r2SCAN+rVV10 run on nonpolar layered hexagonal AlN with its layers held flat and hafnium substituting for 4.17% of the cations and carbon for 4.17% of the anions, 0 GPa, Al46Hf2C2N46 quasirandom supercell, single configuration finished: effective coordination number of C = 4.8, mean bond length of C = 1.982 Å
r2SCAN+rVV10 run on tetragonal polymorph of Hf0.5Zr0.5O2 (P42/nmc) with carbon replacing 3.12% of the host cations, 0 GPa, Zr16Hf15CO64 quasirandom supercell, single configuration (remark: the tetragonal cell is distorted, and is tetragonal only on average) finished: effective coordination number of C = 3.0, mean bond length of C = 1.292 Å, effective coordination number of Hf = 6.5, mean bond length of Hf = 2.125 Å, effective coordination number of Zr = 6.3, mean bond length of Zr = 2.136 Å
r2SCAN+rVV10 run on wurtzite AlN with Hf on 8.33% of the cation sites and C on 8.33% of the anion sites, 0 GPa, Al44Hf4C4N44 quasirandom supercell, single configuration finished: effective coordination number of C = 4.1, mean bond length of C = 1.980 Å